ordered MgS₀.₈Se₀.₂ (#139), (100) face, slab thickness = 3.7 Å / HISS / electron affinity χ: 2.95 eV